Computed values

the reaction CF3C(O)O* → CF3CO* + O* on Ru(0001) was studied in harmonic transition-state theory on rev-vdW-DF2 (remark: this method missed its lab check on barriers), where its log10(kf/s⁻¹) at 200 °C equals 5.5, its log10(kf/s⁻¹) at 300 °C equals 6.8, its log10(kf/s⁻¹) at 400 °C equals 7.6 and its log10 kb (s⁻¹ per site, unit coverages) at 300 °C equals 2.5.
Within r2SCAN-D4//ωB97X-D3(BJ), H⁻ formation from gaseous MoO₂HCl by electron-induced ion-pair dissociation, leaving MoO₂Cl⁺ (remark: not checked against measurements) is found to have a thermochemical threshold at 0 K of 11.51 eV.
Within a mean-field microkinetic model on RPBE//rev-vdW-DF2 (worse than guessing on published processes), thermal ALD of Ni2Si on Ni-terminated δ-Ni2Si(100) (axes b < a < c) from Ni(CO)4, then SiH2I2 (doses: 10 Pa for 2 s then 100 Pa for 10 s, with 5 s purges) (remark: this model missed its lab check; growth from the precursor alone may be false; the model has no sink for the precursor's carbon, so any that stays limits growth; some by-products' volatility is assumed; saturation is unsure, as dense layers rebuild the surface; unlimited, CVD-like growth from an endless supply of gas, off the film's composition, with solid C favoured) is found to have a net Ni gain per ALD cycle at a substrate temperature of 100 °C of 70 atoms/nm², a net Si gain per ALD cycle at a substrate temperature of 100 °C of 0.070 atoms/nm², a net Ni gain per ALD cycle at a substrate temperature of 200 °C of 1900 atoms/nm², a net Si gain per ALD cycle at a substrate temperature of 200 °C of 7.3 atoms/nm², a net Ni gain per ALD cycle at a substrate temperature of 300 °C of 31000 atoms/nm² and a net Si gain per ALD cycle at a substrate temperature of 300 °C of 180 atoms/nm².
(101̄0)-oriented β-phase Si₃N₄ with 3 F in place of each of 2.3 N atoms per nm² of its originally bare surface (1.32 nm² cell) was studied in RPBE//r2SCAN+rVV10 (remark: a rebuilt layer, which a real surface needn't reach), where its shift of the vacuum level from the unmodified surface, relative to the potential deep in the slab equals 0.88 eV.
Within PBEsol, molybdenum cluster (n = 3) on a bare alpha-phase MoO₃(010) substrate (lowest form found, unreacted with the surface) (remark: the same calculation in r2SCAN+rVV10 missed its lab check; an atom lies within the surface) is found to have an Eb = [n E_adatom/slab − E_cluster/slab − (n − 1) E_slab]/n of 0.47 eV, an adatom detachment energy (one atom, final state an isolated adatom) of 0.20 eV, an energy per atom relative to the bulk metal of 0.80 eV and a cluster binding energy per atom with respect to atoms in vacuum (> 0 if bound) of 6.32 eV.
An O atom (in H2O4Ru; bonded to Ru, and to 2 Si of the surface; one of 2 alike) of reacted RuO4 (split into Ru (on Si), 2 × OH (with H from the slab, on Si) and 2 × O (on Si)) on H/Si(111) (1 ML, one H on each top Si) (coverage 0.87 per nm²) was studied in PBEsol ΔSCF on r2SCAN+rVV10 geometries (remark: its lab check passed, but had no case like this; other products may be lower; less sure, as electrons probably drifted into a level that the hole pulls down), where its O 1s BE (vs. E_vac of the adsorbate-free surface, one-point calibration to experiment) equals 536.41 eV.
Within r²SCAN, a Ga atom (bonded to 5 O; 3.86 Å from the defect) at an O vacancy holding one H (charge -1; as H on metal; the missing O was bonded to 4 Ga; nearest metals Ga at 1.2 Å, Ga at 1.5 Å, Ga at 3.2 Å, Ga at 3.4 Å and Ga at 3.4 Å) in a-Ga₂O₃ (remark: such values missed their lab check; a learned potential made the glass; metals trap two of the electrons, and in HSE06 such forms are almost never as stable as charge +1) is found to have a ⁷¹Ga NMR quadrupolar coupling parameter C_Q of 14.2 MHz and an EFG tensor asymmetry of 0.74.
Within r2SCAN+rVV10, the reaction C2H5O* + H2O → EtOH + OH* at a full inhibitor layer of ethanol (bound by EtOH + OH* → C2H5O* + H2O; 5.9 per nm²) on amorphous HfO₂ with 6.7×10¹⁴ OH/cm² (1.19 nm² cell) (remark: this method missed its lab check on layers' densities and losses; one patch of a glass that a learned potential made; the reference surface relaxed to a lower form) is found to have an activation energy Ea referenced to the adsorbed state of 0.74 eV, an apparent activation energy relative to the separated reactants of -0.39 eV, a ΔEr for forming the adsorbed products from the non-interacting reactants of -0.52 eV, an overall reaction energy, separated reactants to separated products of 0.16 eV and a product desorption energy of 0.68 eV.
The reaction EtSH → SEt* + H* (by S-H scission; EtSH = ethanethiol) on amorphous Al2O3 with 7.2 OH per nm² (1.11 nm² cell) was studied in HSE06-D3(BJ)//r2SCAN+rVV10 (remark: r2SCAN+rVV10 missed its lab check on barriers; one patch of a glass that a learned potential made; the slab has a lower form), where its activation energy Ea referenced to the adsorbed state equals 0.64 eV and its apparent activation energy relative to the separated reactants equals -0.25 eV.
Within RPBE, a junction of two C40-phase TaSi₂(0001) electrodes separated by a layer of O with an areal density of 6.7 atoms nm⁻² (listed from the bottom up, close-packed rows parallel) (remark: the same calculation in r2SCAN missed its lab check; an idealized interface; the parted faces rebuild; a lower structure may exist) is found to have a work of separation W_sep at the weakest plane of 1.41 J/m².
Within r2SCAN+rVV10, an N atom (in C2H6N; bonded to 2 C, and to 2 W of the surface) of the adsorbed product of the step Ti(NMe2)4 → Ti(NMe2)3* + NMe2* on clean W(110) (coverage 0.88 per nm²) (remark: the product may have lower forms) is found to have a nitrogen–carbon bond length of 1.47 Å, a shortest N–W bond length to the surface of 2.20 Å, a d_max(N–W) to the surface of 2.22 Å and a Δz above the uppermost heavy atom of the adsorbate-free surface of 1.8 Å.
Within r2SCAN+rVV10//rev-vdW-DF2, the reaction TiF* + H* → Ti* + HF* on Si-terminated C54-TiSi2(111) (remark: the same calculation in rev-vdW-DF2 missed its lab check; the saddle is only one stage's, and another may be higher; DFT didn't follow the whole path; the saddle is mainly another motion than the bond's breaking) is found to have an Ea relative to separately adsorbed reactants of 2.22 eV.
the reaction Mo(C6H6)* + O* → Mo* + cyclo[CH(O)CHCHCHCHCH]* on Mo(110) was studied in harmonic transition-state theory on optB88-vdW//rev-vdW-DF2 (remark: the same calculation in rev-vdW-DF2 missed its lab check on barriers; only an estimate, as no saddle converged), where its log10 of the forward rate constant in s⁻¹ at 200 °C, per site at unit coverages equals -8.3, its log10 of the forward rate constant in s⁻¹ at 300 °C, per site at unit coverages equals -4.7, its log10 of the forward rate constant in s⁻¹ at 400 °C, per site at unit coverages equals -2.1 and its log10 kb (s⁻¹ per site, unit coverages) at 300 °C equals 12.3.
The reaction C6H11O* + H2 → C6H12O + H* at a full inhibitor layer of 3-hexyne (bound by hexyne + H* → C6H11*; 3.0 per nm²) on hydroxylated monoclinic ZrO2(-111), with 4.5 bridging OH per nm² (1.33 nm² cell, gas at 10 Pa) was studied in transition-state theory on rev-vdW-DF2//r2SCAN+rVV10 (remark: r2SCAN+rVV10 missed its lab check on layers' densities and losses; a higher saddle may lie on the way), where its activation energy of the reaction from the adsorbed state, from the local Arrhenius slope at 250 °C equals 1.21 eV, its log10 of the first-order rate constant for reaction of the adsorbed species, in s⁻¹, at 250 °C equals -0.2, its log10 of the rate constant of the reverse reaction in s⁻¹ at 250 °C equals 12.5 and its log10 of the reactive sticking coefficient at 250 °C equals -15.8.
Within RPBE//r2SCAN+rVV10, the reaction MoF6 → MoF5* + F* (dissociative adsorption) on bare TiN(100) (1.16 nm² cell) (remark: not checked against measurements; its electronic state is in doubt) is found to have an adsorption energy prior to reaction, negative for binding of -2.96 eV.
Within DD-PBE0 on HSE06 geometries, the vacancy–vacancy complex (V_O–V_Zn) in IGZO (InGaZnO₄) (space group P2/m) (Ga and Zn ordered in rows, charge +1, spin 1/2, on the O site with 2 Ga and 2 Zn at a mean 1.99 Å, about C1 symmetry, nucleus: In with 6 O at 2.13 to 2.21 Å, 2.21 Å from the atom with the most spin) (remark: the isotropic part lacks core polarization) is found to have an isotropic part of the ¹¹⁵In hyperfine interaction of -122 MHz and a b(¹¹⁵In) (A∥ = a + 2b) of -1.27 MHz.
gaseous HfOBr2 (name: dibromooxohafnium) was studied in PBE0-D3(BJ)//ωB97X-D3(BJ) (remark: not checked against measurements), where its ionisation energy (vertical) equals 10.41 eV, its AIE equals 10.00 eV, its vertical EA equals 2.17 eV, its EA_adiab equals 2.22 eV and its vertical detachment energy (VDE) of the anion equals 2.38 eV.
Random substitution of titanium by phosphorus in titanium (Ti) (space group P6₃/mmc) (12.0 per 100 lattice sites, atoms at rest, averaged over directions) was studied in PBEsol + Kubo-Greenwood (remark: not checked against measurements; the lattice partly rebuilt itself on relaxing; a cell changed shape, which a film might not allow), where its ρ_res equals 163 μΩ·cm and its ratio of residual resistivity ρ0 to defect content equals 14 μΩ cm per % of sites.
Si-substituted InP (F-43m, P-site dopant fraction 6.25%, dopant concentration 1.2×10²¹ cm⁻³) (periodic array of neutral dopants, at the undoped r2SCAN+rVV10 lattice, no spin-orbit coupling) was studied in LAK on r2SCAN geometries (remark: the same calculation in HSE06 missed its lab check), where its energy upshift ΔE of the fundamental absorption edge equals 0.327 eV.
The initial uptake of RuO4 after the inhibitor butylphosphonic acid (100 Pa; a layer with a one-molecule gap in each cell wherever it stays, which leaves SiOCH with none) on clean Ru(0001) vs. SiOCH modelled as methylated a-SiO₂ with 2.8 Si-CH₃/nm² and 1.4 OH/nm² (precursor at 10 Pa) was studied in transition-state theory on optB88-vdW//r2SCAN+rVV10 (no better than guessing on published processes) (remark: r2SCAN+rVV10 missed its lab check on sticking probabilities; first steps on ideal surfaces, not a film's selectivity; one patch of a glass that a learned potential made; the slab may have a lower form; this approach missed its lab check on selectivity; uptake on Ru(0001) is rough; uptake on SiOCH may be too low), where its decadic logarithm of the uptake rate ratio r(Ru(0001))/r(SiOCH) at 150 °C equals 12.0 and its decadic logarithm of the uptake rate ratio r(Ru(0001))/r(SiOCH) at 250 °C equals 10.5.
Within transition-state theory on rev-vdW-DF2//r2SCAN+rVV10, tris(acetylacetonato)iridium adsorbed on a full inhibitor layer of (dimethylamino)trimethylsilane (bound by SiMe3(NMe2) + H* → SiC3H9* + C2H7N; 2.8 per nm²), less one molecule per cell, on amorphous SiO₂ with 4.1×10¹⁴ OH/cm² (1.45 nm² cell, gas at 10 Pa) (remark: not checked against measurements; one patch of a glass that a learned potential made; the slab has a lower form; with estimated vibrations) is found to have a log10 θeq of the intact molecule at 250 °C, neglecting reactions of -9.3.
Within r2SCAN + T-matrix and Boltzmann transport, In incorporated on the Al sublattice (In_Al) in B3 aluminum phosphide (neutral, 1e20 defects/cm³) (remark: this method missed its lab check) is found to have an average phonon-defect scattering rate at 1 THz due to the mass difference only of 0.44 ns⁻¹, an average phonon-defect scattering rate at 1.5 THz due to the mass difference only of 3.3 ns⁻¹, an average phonon-defect scattering rate at 2 THz due to the mass difference only of 22 ns⁻¹, an average phonon-defect scattering rate at 3 THz due to the mass difference only of 220 ns⁻¹, an average phonon-defect scattering rate at 4 THz due to the mass difference only of 74 ns⁻¹ and an average phonon-defect scattering rate at 6 THz due to the mass difference only of 56 ns⁻¹.
the reaction CN* → C* + N* on Al/Ni-terminated NiAl(110) precovered with 10.7 O per nm² (0.94 nm² cell) was studied in RPBE//rev-vdW-DF2 (remark: not checked against measurements; the surface itself rearranges), where its reaction energy relative to isolated adsorbed species, without coadsorbate interactions equals 0.22 eV.
the surface reaction SiF₃N(CH₃)₂(a) → SiF₂N(CH₃)₂(a) + F(a) on the Si termination of hexagonal MoSi₂(101̄1) was studied in optB88-vdW//rev-vdW-DF2 (remark: not checked against measurements), where its reaction energy relative to isolated adsorbed species, without coadsorbate interactions equals -0.53 eV.